DFT results

ScPt4Al3 [No. 166], (11-20)-oriented surface, 10.7-Å-thick slab by r2SCAN meta-GGA => DOS near E_F (about ±0.2 eV) 0.365 states/eV per atom
Y2ScGe2 [P4/mbm], (100) surface, 14.5 Å film by r2SCAN+SOC => DOS near E_F (about ±0.2 eV) 0.726 states/eV per atom
Cr8Rh [No. 139], (101)-oriented surface, 10.8-Å-thick slab by DFT (PBEsol) => DOS near E_F (about ±0.2 eV) 1.129 states/eV per atom
Pd2Te2SeS [No. 156], 2D slab, 1-layer by HSE06+D3(BJ) => DOS near E_F (about ±0.2 eV) 0.260 states/eV per atom
HfSeTe [P21/m], sheet, 1 layer by DFT-LDA => DOS near E_F (about ±0.2 eV) 0.165 states/eV per atom
Y3Rh2Au3 [No. 189], (10-10)-oriented surface, 18.5-Å-thick slab by HSE06 hybrid DFT => DOS near E_F (about ±0.2 eV) 0.375 states/eV per atom
AgIn8 [I4/mmm], (100) surface, 19.6 Å film by GAM => DOS near E_F (about ±0.2 eV) 0.439 states/eV per atom
Cu3BiS4 [No. 31], (010)-oriented surface, 13.0-Å-thick slab by HSE06 hybrid DFT => DOS near E_F (about ±0.2 eV) 0.521 states/eV per atom